First-principles data

We ran DFT (LDA) on TeSbCl (space group P3m1) and found that its calculated minimum direct energy gap is 1.023 eV.

We ran HSE06+D3 on p-chloranil (C6Cl4O2) and found that its calculated minimum direct energy gap is 2.628 eV.

We ran r2SCAN0 on AuHg2InS4 (space group Cm) and found that its calculated minimum direct energy gap is 0.778 eV.

We ran SG4 on Li5HF4 (space group R-3m) and found that its calculated minimum direct energy gap is 5.567 eV.

When SnPb7Se4Te4 (space group Pm) (-2.4% equibiaxial strain in (010)) is calculated with hybrid DFT (HSE06), the calculated minimum direct energy gap is 0.536 eV.

When SrSn3Ti4O12 (space group Amm2) is calculated with DFT (PBEsol), the calculated minimum direct energy gap is 1.171 eV.

We ran hybrid DFT (HSE06) on Sc2GeO4 (space group R-3m) (at 1.5 GPa) and found that its calculated minimum direct energy gap is 3.243 eV.

When Rb2CaZn2S4 (space group C2/m) is calculated with TASK, the calculated minimum direct energy gap is 4.243 eV.

We ran hybrid DFT (HSE06) on ordered Cs0.5Rb0.5O4Br0.5Cl0.5 (space group R3m) and found that its calculated minimum direct energy gap is 5.858 eV and its median energy of optical transitions is 14.15 eV.

When CsKP3 (space group Fmmm) is calculated with TPSS, the calculated minimum direct energy gap is 0.970 eV.

When HfRuCl6 (space group P-31m) is calculated with TASK, the calculated minimum direct energy gap is 2.105 eV.

We ran hybrid DFT (HSE06) on Li5PTe (space group P4/mmm) and found that its calculated minimum direct energy gap is 2.397 eV.